Simulation summary

DFT (r2SCAN) run on amorphous GaZnO_x (Ga/Zn = 1/5), Zn atom (bonded to 4 O; 3.17 Å from the defect) at an O vacancy holding one H (charge -1; as H on metal; the missing O was bonded to 2 Ga and 1 Zn; nearest metals Ga at 1.4 Å, Ga at 1.6 Å, Zn at 1.7 Å, Zn at 3.2 Å and Zn at 3.3 Å) (remark: not checked against measurements; a learned potential made the glass; it may ionize in a larger cell; metals trap two of the electrons, and in HSE06 such forms are almost never as stable as charge +1; without the cell's charged background, about 0.2 eV higher per unit of positive charge; with the core hole its sign may differ) finished: initial-state Zn 1s binding energy relative to the average for zinc in the defect-free film = -0.17 eV, defect-induced initial-state shift in the Zn 1s binding energy of the same atom = -0.02 eV